Relaxed structures from a DFT study of the etch step (*Si)(*SiH)SiF2 + HF(g) + HF(g) → (*Si)SiF3 + *SiH2 + HF(g) (HF breaking the Si-Si chain bond, with a second HF as the proton's relay; once the site has reacted with 1 HF) on Si(110), with one H on each top Si atom

They can include metastable forms, forms that only their symmetry keeps from distorting, and reference structures, such as a clean host or a free molecule. Many lattices were held, and may come from another functional. Learned potentials proposed many of the starting structures, and made any amorphous part.

A slab (4 F, 26 H and 60 Si atoms), relaxed in r2SCAN+rVV10 with the first 24 atoms held:
90
Lattice="11.531 0 0 0 10.8715 0 0 0 27.5" pbc="T T F"
H 0 0.874 6
H 3.844 0.874 6
H 7.687 0.874 6
H 1.922 3.203 6
H 5.766 3.203 6
H 9.609 3.203 6
H 0 6.309 6
H 3.844 6.309 6
H 7.687 6.309 6
H 1.922 8.639 6
H 5.766 8.639 6
H 9.609 8.639 6
Si 0 0 7.214
Si 3.844 0 7.214
Si 7.687 0 7.214
Si 1.922 4.077 7.214
Si 5.766 4.077 7.214
Si 9.609 4.077 7.214
Si 0 5.436 7.214
Si 3.844 5.436 7.214
Si 7.687 5.436 7.214
Si 1.922 9.513 7.214
Si 5.766 9.513 7.214
Si 9.609 9.513 7.214
Si 3.851 1.363 9.124
Si 7.683 1.362 9.133
Si 11.516 1.374 9.114
Si 1.923 2.708 9.119
Si 9.598 2.724 9.126
Si 0.003 6.79 9.123
Si 3.85 6.794 9.12
Si 7.686 6.787 9.132
Si 9.611 8.145 9.119
Si 1.923 8.154 9.123
Si 5.771 8.154 9.125
Si 5.763 2.727 9.15
Si 3.856 0.014 11.043
Si 11.505 0.032 11.032
Si 1.928 4.059 11.036
Si 0.007 5.409 11.024
Si 3.838 5.429 11.033
Si 7.684 5.415 11.047
Si 5.779 9.525 11.035
Si 9.611 9.5 11.032
Si 1.9 9.578 10.992
Si 7.706 0 11.052
Si 5.767 4.062 11.108
Si 9.606 4.061 11.059
Si 3.757 6.931 12.831
Si 0.01 6.788 12.911
Si 9.6 8.092 12.915
Si 1.851 8.247 12.891
Si 5.754 8.153 12.935
Si 3.862 1.343 12.988
Si 7.73 1.301 13.014
Si 0.006 1.364 12.975
Si 1.944 2.708 12.964
Si 5.808 2.666 13.037
Si 9.617 2.727 13.004
Si 7.654 6.754 12.965
H 5.014 4.995 14.376
Si 3.698 5.642 14.736
Si 1.954 4.108 14.847
Si 0.053 5.466 14.842
Si 9.663 9.407 14.829
Si 9.674 4.134 14.9
Si 7.75 5.479 14.948
Si 1.919 9.524 14.858
Si 5.766 9.467 14.87
Si 7.745 10.713 14.882
Si 3.86 10.834 14.885
Si 11.519 10.84 14.866
Si 6.163 3.75 15.125
F 7.11 2.616 15.875
H 0.077 6.349 16.046
H 3.936 6.383 16
H 9.707 8.534 16.04
H 1.907 8.59 16.024
H 3.866 0.837 16.096
H 11.462 0.824 16.091
H 2.023 3.31 16.104
H 9.735 3.282 16.122
H 7.758 6.431 16.089
H 5.738 8.572 16.065
H 7.85 0.515 16.2
F 5.015 3.673 16.26
H 7.082 2.194 17.457
F 7.454 4.748 18.014
F 7.149 2.229 18.397
H 7.361 3.883 18.373

A slab (4 F, 26 H and 60 Si atoms), relaxed in r2SCAN+rVV10 with the first 24 atoms held:
90
Lattice="11.531 0 0 0 10.8715 0 0 0 27.5" pbc="T T F"
H 0 0.874 6
H 3.844 0.874 6
H 7.687 0.874 6
H 1.922 3.203 6
H 5.766 3.203 6
H 9.609 3.203 6
H 0 6.309 6
H 3.844 6.309 6
H 7.687 6.309 6
H 1.922 8.639 6
H 5.766 8.639 6
H 9.609 8.639 6
Si 0 0 7.214
Si 3.844 0 7.214
Si 7.687 0 7.214
Si 1.922 4.077 7.214
Si 5.766 4.077 7.214
Si 9.609 4.077 7.214
Si 0 5.436 7.214
Si 3.844 5.436 7.214
Si 7.687 5.436 7.214
Si 1.922 9.513 7.214
Si 5.766 9.513 7.214
Si 9.609 9.513 7.214
Si 3.851 1.361 9.127
Si 7.679 1.357 9.136
Si 11.522 1.37 9.115
Si 1.925 2.708 9.12
Si 5.764 2.726 9.15
Si 9.599 2.714 9.121
Si 0.003 6.796 9.124
Si 3.849 6.791 9.126
Si 7.687 6.796 9.118
Si 1.927 8.157 9.124
Si 5.767 8.156 9.122
Si 9.61 8.154 9.126
Si 11.519 0.021 11.029
Si 1.932 4.055 11.042
Si 9.604 4.069 11.04
Si 0.009 5.405 11.02
Si 3.85 5.41 11.029
Si 7.67 5.403 11.007
Si 5.768 9.537 11.023
Si 9.604 9.518 11.04
Si 1.919 9.567 11.005
Si 3.857 0.035 11.065
Si 7.69 0.02 11.076
Si 5.767 4.038 11.119
Si 9.588 2.683 12.946
Si 0.005 6.788 12.902
Si 7.66 6.797 12.872
Si 3.787 6.859 12.862
Si 9.61 8.121 12.931
Si 1.875 8.203 12.888
Si 5.734 8.161 12.915
Si 7.648 1.341 13.039
Si 0.017 1.365 12.964
Si 3.914 1.375 13.008
Si 1.969 2.697 12.965
Si 5.797 2.812 13.156
Si 0.134 5.467 14.83
Si 9.624 9.444 14.846
Si 1.896 9.507 14.829
Si 11.508 10.838 14.847
Si 9.955 3.921 14.892
Si 2.004 4.071 14.863
Si 3.601 5.745 14.889
Si 7.395 5.673 14.895
Si 5.736 9.455 14.859
Si 7.69 10.74 14.898
Si 3.829 10.816 14.877
H 8.8 4.94 15.24
H 5.015 5.318 15.157
Si 6.124 3.736 15.524
F 7.349 2.731 15.855
F 4.779 2.901 15.892
H 3.306 6.692 15.997
H 7.599 6.694 15.966
H 5.708 8.542 16.041
H 1.85 8.619 16.028
H 3.791 0.713 16.148
H 11.493 0.818 16.075
H 9.945 3.106 16.128
H 1.974 3.282 16.126
H 0.067 6.29 16.071
H 9.685 8.567 16.054
H 7.733 0.547 16.215
F 6.113 4.452 17.05
H 7.621 4.641 17.745
F 8.538 4.803 17.877

A slab (4 F, 26 H and 60 Si atoms), relaxed in r2SCAN+rVV10 with the first 24 atoms held:
90
Lattice="11.531 0 0 0 10.8715 0 0 0 27.5" pbc="T T F"
H 0 0.874 6
H 3.844 0.874 6
H 7.687 0.874 6
H 1.922 3.203 6
H 5.766 3.203 6
H 9.609 3.203 6
H 0 6.309 6
H 3.844 6.309 6
H 7.687 6.309 6
H 1.922 8.639 6
H 5.766 8.639 6
H 9.609 8.639 6
Si 0 0 7.214
Si 3.844 0 7.214
Si 7.687 0 7.214
Si 1.922 4.077 7.214
Si 5.766 4.077 7.214
Si 9.609 4.077 7.214
Si 0 5.436 7.214
Si 3.844 5.436 7.214
Si 7.687 5.436 7.214
Si 1.922 9.513 7.214
Si 5.766 9.513 7.214
Si 9.609 9.513 7.214
Si 0 1.384 9.104
Si 3.855 1.363 9.133
Si 7.676 1.363 9.133
Si 1.933 2.714 9.119
Si 9.599 2.714 9.119
Si -0.001 6.789 9.121
Si 3.851 6.786 9.127
Si 7.681 6.787 9.125
Si 1.924 8.147 9.117
Si 9.607 8.149 9.118
Si 5.766 8.155 9.126
Si 5.765 2.737 9.172
Si 0 0.045 11.014
Si 1.928 4.049 11.048
Si 9.603 4.048 11.047
Si 0 5.393 11.012
Si 3.842 5.411 11.039
Si 7.69 5.41 11.033
Si 5.766 9.528 11.035
Si 1.909 9.559 10.99
Si 9.622 9.562 10.99
Si 3.845 0.017 11.061
Si 7.685 0.021 11.064
Si 5.766 4.053 11.164
Si 11.53 6.783 12.881
Si 3.794 6.87 12.862
Si 7.739 6.869 12.852
Si 5.767 8.147 12.928
Si 1.869 8.184 12.863
Si 9.661 8.187 12.863
Si 3.84 1.313 13.036
Si 7.691 1.319 13.04
Si 11.529 1.358 12.967
Si 1.931 2.701 12.982
Si 9.6 2.71 12.988
Si 5.763 2.676 13.135
H 6.707 4.821 14.63
H 4.824 4.817 14.65
Si 11.528 5.483 14.823
Si 3.578 5.644 14.817
Si 7.95 5.65 14.809
Si 1.878 9.44 14.821
Si 9.651 9.439 14.823
Si 1.855 4.101 14.866
Si 9.669 4.103 14.881
Si 5.767 9.434 14.872
Si 3.813 10.726 14.897
Si 7.719 10.729 14.9
Si 11.529 10.832 14.853
Si 5.761 3.492 15.451
F 4.481 2.688 15.986
F 7.041 2.674 15.97
H 0.009 6.362 16.028
H 7.793 6.48 16.027
H 1.823 8.515 15.993
H 5.765 8.513 16.048
H 9.705 8.519 15.998
H -0.001 0.815 16.078
H 1.858 3.318 16.131
H 9.666 3.308 16.135
H 3.723 6.448 16.055
H 3.732 0.571 16.193
H 7.799 0.565 16.2
F 5.785 4.585 16.686
H 7.173 4.623 17.741
F 8.023 4.713 18.115

A slab (4 F, 26 H and 60 Si atoms), relaxed in r2SCAN+rVV10 with the first 24 atoms held:
90
Lattice="11.531 0 0 0 10.8715 0 0 0 27.5" pbc="T T F"
H 0 0.874 6
H 3.844 0.874 6
H 7.687 0.874 6
H 1.922 3.203 6
H 5.766 3.203 6
H 9.609 3.203 6
H 0 6.309 6
H 3.844 6.309 6
H 7.687 6.309 6
H 1.922 8.639 6
H 5.766 8.639 6
H 9.609 8.639 6
Si 0 0 7.214
Si 3.844 0 7.214
Si 7.687 0 7.214
Si 1.922 4.077 7.214
Si 5.766 4.077 7.214
Si 9.609 4.077 7.214
Si 0 5.436 7.214
Si 3.844 5.436 7.214
Si 7.687 5.436 7.214
Si 1.922 9.513 7.214
Si 5.766 9.513 7.214
Si 9.609 9.513 7.214
Si 3.851 1.365 9.124
Si 7.684 1.362 9.133
Si 11.516 1.374 9.113
Si 1.922 2.709 9.119
Si 9.598 2.724 9.12
Si 0.004 6.791 9.121
Si 3.852 6.791 9.121
Si 7.685 6.786 9.135
Si 9.611 8.144 9.119
Si 1.925 8.153 9.122
Si 5.771 8.154 9.124
Si 5.764 2.729 9.156
Si 3.856 0.014 11.042
Si 11.508 0.031 11.03
Si 1.926 4.061 11.035
Si 9.608 4.064 11.047
Si 0.007 5.413 11.023
Si 3.838 5.43 11.037
Si 5.78 9.525 11.033
Si 9.614 9.498 11.033
Si 1.902 9.577 10.991
Si 7.708 10.868 11.048
Si 5.768 4.062 11.121
Si 7.684 5.417 11.054
Si 3.755 6.934 12.832
Si 0.009 6.787 12.915
Si 9.603 8.098 12.923
Si 1.848 8.248 12.892
Si 5.752 8.156 12.935
Si 3.855 1.34 12.988
Si 7.739 1.297 13.01
Si 0.006 1.363 12.973
Si 5.811 2.648 13.045
Si 1.941 2.713 12.964
Si 9.621 2.729 12.984
Si 7.655 6.762 12.973
H 5.001 4.96 14.333
Si 3.706 5.631 14.727
Si 9.66 9.412 14.841
Si 1.95 4.11 14.85
Si 9.687 4.127 14.881
Si 0.053 5.473 14.853
Si 7.754 5.462 14.94
Si 1.913 9.522 14.861
Si 5.764 9.473 14.867
Si 7.742 10.721 14.885
Si 3.853 10.833 14.886
Si 11.516 10.845 14.869
Si 6.161 3.74 15.128
F 7.116 2.665 15.962
H 3.975 6.361 15.992
H 9.702 8.532 16.047
H 1.903 8.587 16.026
H 3.856 0.838 16.095
H 11.465 0.831 16.091
H 9.76 3.217 16.056
H 2.028 3.305 16.102
H 0.066 6.359 16.051
H 7.741 6.367 16.124
H 5.738 8.573 16.059
H 7.824 0.553 16.188
F 5.009 3.711 16.262
H 7.761 2.909 17.44
F 9.661 5.242 17.897
H 9.138 4.492 18.114
F 8.156 3.154 18.262

A slab (4 F, 26 H and 60 Si atoms), relaxed in r2SCAN+rVV10 with the first 24 atoms held:
90
Lattice="11.531 0 0 0 10.8715 0 0 0 27.5" pbc="T T F"
H 0 0.874 6
H 3.844 0.874 6
H 7.687 0.874 6
H 1.922 3.203 6
H 5.766 3.203 6
H 9.609 3.203 6
H 0 6.309 6
H 3.844 6.309 6
H 7.687 6.309 6
H 1.922 8.639 6
H 5.766 8.639 6
H 9.609 8.639 6
Si 0 0 7.214
Si 3.844 0 7.214
Si 7.687 0 7.214
Si 1.922 4.077 7.214
Si 5.766 4.077 7.214
Si 9.609 4.077 7.214
Si 0 5.436 7.214
Si 3.844 5.436 7.214
Si 7.687 5.436 7.214
Si 1.922 9.513 7.214
Si 5.766 9.513 7.214
Si 9.609 9.513 7.214
Si 3.851 1.365 9.123
Si 7.686 1.361 9.133
Si 11.516 1.374 9.114
Si 1.922 2.709 9.119
Si 5.765 2.727 9.15
Si 9.599 2.725 9.126
Si 0.003 6.79 9.122
Si 3.851 6.793 9.121
Si 7.687 6.786 9.134
Si 9.612 8.144 9.118
Si 1.924 8.154 9.123
Si 5.772 8.154 9.125
Si 3.857 0.013 11.042
Si 11.507 0.031 11.031
Si 1.926 4.061 11.035
Si 0.005 5.412 11.025
Si 3.837 5.43 11.035
Si 5.781 9.525 11.034
Si 9.613 9.499 11.031
Si 1.902 9.577 10.993
Si 5.768 4.065 11.106
Si 9.607 4.061 11.061
Si 7.685 5.417 11.053
Si 7.709 10.869 11.051
Si 3.762 6.929 12.835
Si 0.011 6.792 12.912
Si 9.601 8.097 12.919
Si 1.855 8.246 12.893
Si 5.757 8.155 12.935
Si 3.858 1.343 12.985
Si 7.731 1.296 13.015
Si 0.003 1.363 12.975
Si 1.94 2.71 12.961
Si 5.807 2.66 13.026
Si 9.615 2.727 13.006
Si 7.656 6.757 12.973
H 5.003 4.967 14.406
Si 3.696 5.639 14.739
Si 1.947 4.108 14.845
Si 0.048 5.468 14.841
Si 9.658 9.414 14.834
Si 9.676 4.129 14.907
Si 1.918 9.525 14.86
Si 5.769 9.469 14.869
Si 7.741 10.725 14.897
Si 3.861 10.833 14.882
Si 11.519 10.842 14.867
Si 7.755 5.478 14.954
Si 6.209 3.719 15.113
F 7.125 2.617 15.87
H 0.077 6.353 16.044
H 3.923 6.376 16.01
H 9.707 8.536 16.041
H 1.912 8.592 16.027
H 3.866 0.837 16.094
H 11.468 0.828 16.089
H 2.019 3.306 16.1
H 9.745 3.277 16.126
H 7.744 6.412 16.112
H 5.73 8.568 16.059
H 7.829 0.541 16.207
F 5.027 3.646 16.267
H 5.399 2.938 17.738
F 7.607 4.511 18.032
H 7.071 3.82 18.375
F 5.798 2.735 18.565

A slab (4 F, 26 H and 60 Si atoms), relaxed in r2SCAN+rVV10 with the first 24 atoms held:
90
Lattice="11.531 0 0 0 10.8715 0 0 0 27.5" pbc="T T F"
H 0 0.874 6
H 3.844 0.874 6
H 7.687 0.874 6
H 1.922 3.203 6
H 5.766 3.203 6
H 9.609 3.203 6
H 0 6.309 6
H 3.844 6.309 6
H 7.687 6.309 6
H 1.922 8.639 6
H 5.766 8.639 6
H 9.609 8.639 6
Si 0 0 7.214
Si 3.844 0 7.214
Si 7.687 0 7.214
Si 1.922 4.077 7.214
Si 5.766 4.077 7.214
Si 9.609 4.077 7.214
Si 0 5.436 7.214
Si 3.844 5.436 7.214
Si 7.687 5.436 7.214
Si 1.922 9.513 7.214
Si 5.766 9.513 7.214
Si 9.609 9.513 7.214
Si 3.852 1.365 9.123
Si 7.685 1.362 9.133
Si 11.514 1.376 9.113
Si 1.922 2.708 9.118
Si 9.598 2.726 9.127
Si 0.003 6.79 9.119
Si 3.852 6.792 9.121
Si 7.686 6.784 9.137
Si 9.611 8.143 9.117
Si 1.924 8.152 9.121
Si 5.773 8.153 9.125
Si 5.765 2.73 9.154
Si 3.861 0.012 11.039
Si 11.504 0.033 11.031
Si 1.927 4.059 11.034
Si 0.005 5.408 11.018
Si 3.837 5.429 11.035
Si 5.785 9.526 11.032
Si 9.612 9.499 11.027
Si 1.901 9.584 10.985
Si 7.711 0.002 11.051
Si 5.767 4.061 11.117
Si 9.606 4.059 11.065
Si 7.684 5.415 11.059
Si 3.755 6.931 12.832
Si 0.005 6.788 12.901
Si 9.597 8.096 12.912
Si 1.847 8.24 12.874
Si 5.75 8.155 12.931
Si 3.864 1.34 12.983
Si 7.734 1.3 13.016
Si 0.004 1.365 12.976
Si 1.946 2.705 12.96
Si 5.811 2.66 13.046
Si 9.619 2.735 13.018
Si 7.651 6.758 12.979
H 5.029 4.996 14.361
Si 3.719 5.631 14.728
Si 1.968 4.104 14.839
Si 0.073 5.468 14.828
Si 9.644 9.406 14.83
Si 1.913 9.543 14.822
Si 9.688 4.147 14.917
Si 5.766 9.464 14.867
Si 7.734 10.727 14.894
Si 3.865 10.836 14.886
Si 11.499 10.841 14.87
Si 7.75 5.471 14.955
Si 6.211 3.7 15.148
F 7.165 2.634 15.904
H 0.135 6.37 16.013
H 3.933 6.38 15.993
H 9.683 8.518 16.028
H 1.931 8.58 15.987
H 3.851 0.835 16.1
H 11.468 0.817 16.1
H 2.028 3.304 16.094
H 9.764 3.294 16.135
H 7.732 6.38 16.135
H 5.732 8.563 16.058
H 7.822 0.539 16.204
F 5.03 3.684 16.25
H 0.808 8.491 17.15
F 9.848 6.623 17.915
F 0.258 8.45 17.91
H 10.527 7.264 17.955

A slab (4 F, 26 H and 60 Si atoms), relaxed in r2SCAN+rVV10 with the first 24 atoms held:
90
Lattice="11.531 0 0 0 10.8715 0 0 0 27.5" pbc="T T F"
H 0 0.874 6
H 3.844 0.874 6
H 7.687 0.874 6
H 1.922 3.203 6
H 5.766 3.203 6
H 9.609 3.203 6
H 0 6.309 6
H 3.844 6.309 6
H 7.687 6.309 6
H 1.922 8.639 6
H 5.766 8.639 6
H 9.609 8.639 6
Si 0 0 7.214
Si 3.844 0 7.214
Si 7.687 0 7.214
Si 1.922 4.077 7.214
Si 5.766 4.077 7.214
Si 9.609 4.077 7.214
Si 0 5.436 7.214
Si 3.844 5.436 7.214
Si 7.687 5.436 7.214
Si 1.922 9.513 7.214
Si 5.766 9.513 7.214
Si 9.609 9.513 7.214
Si 3.851 1.365 9.124
Si 7.684 1.362 9.132
Si 11.516 1.374 9.113
Si 1.923 2.709 9.12
Si 9.599 2.724 9.121
Si 0.004 6.791 9.121
Si 3.852 6.792 9.121
Si 7.685 6.786 9.135
Si 9.611 8.144 9.119
Si 1.924 8.153 9.122
Si 5.771 8.154 9.124
Si 5.765 2.73 9.155
Si 3.856 0.013 11.042
Si 11.508 0.031 11.029
Si 1.927 4.062 11.036
Si 9.608 4.063 11.048
Si 0.006 5.413 11.024
Si 3.838 5.43 11.036
Si 5.78 9.525 11.033
Si 9.613 9.498 11.032
Si 1.901 9.577 10.991
Si 7.708 10.868 11.048
Si 5.768 4.062 11.119
Si 7.685 5.417 11.054
Si 3.756 6.935 12.832
Si 0.009 6.787 12.915
Si 9.603 8.098 12.921
Si 1.849 8.248 12.892
Si 5.753 8.156 12.934
Si 3.856 1.34 12.988
Si 7.739 1.297 13.01
Si 0.007 1.364 12.971
Si 5.811 2.648 13.042
Si 1.942 2.713 12.964
Si 9.621 2.73 12.986
Si 7.656 6.762 12.972
H 5 4.961 14.334
Si 3.705 5.633 14.726
Si 9.662 9.413 14.839
Si 1.949 4.111 14.85
Si 9.685 4.126 14.885
Si 0.051 5.472 14.853
Si 7.752 5.463 14.939
Si 1.916 9.523 14.86
Si 5.766 9.473 14.867
Si 7.744 10.722 14.886
Si 3.857 10.834 14.887
Si 11.519 10.845 14.867
Si 6.158 3.742 15.124
F 7.111 2.661 15.953
H 3.975 6.361 15.992
H 9.705 8.532 16.044
H 1.905 8.589 16.026
H 3.866 0.84 16.096
H 11.469 0.832 16.088
H 9.756 3.218 16.061
H 2.026 3.305 16.101
H 0.068 6.359 16.051
H 7.738 6.369 16.121
H 5.739 8.573 16.059
H 7.829 0.554 16.189
F 5.008 3.709 16.261
H 7.716 2.874 17.445
F 9.586 5.207 17.927
H 9.071 4.451 18.141
F 8.096 3.107 18.279
